Computed values

According to r2SCAN ΔSCF on r2SCAN+rVV10 geometries, a surface Zn atom (bonded to 2 O, and to 2 Cl of the adsorbate; 0.2 Å above the adsorbate-free surface's top heavy atom) beside the adsorbed product of the step MoO2Cl* → MoO2* + Cl* (earlier: MoO2Cl2 dissociates at its bond to Cl) on wurtzite (B4) ZnO with a bare (10-10) surface (surface concentration Γ = 0.75 nm⁻²) (remark: its lab check passed, but had no case like this; the product may have lower forms) has a Zn 2p3/2 chemical shift referenced to the substrate's own Zn 2p3/2 line of 1.06 eV, an initial-state contribution to the Zn 2p3/2 core-level shift relative to the substrate peak of 0.91 eV and a final-state (screening) contribution to the Zn 2p3/2 binding energy shift from the substrate line of 0.15 eV.
At the HSE06 ΔSCF on r2SCAN+rVV10 geometries level, a surface Zn atom (bonded to 3 O, and to Cl of the adsorbate; 1.7 Å below the adsorbate-free surface's top heavy atom) beside reacted BCl3 (split into BCl2 (on O and Zn) and Cl (on Ga)) on bare a-InGaZnO₄ (surface concentration Γ = 0.86 nm⁻²) (remark: its lab check passed, but had no case like this; one small patch, and a learned potential made the glass; other products may be lower) shows a Zn 2p3/2 chemical shift referenced to the substrate's own Zn 2p3/2 line of 0.55 eV.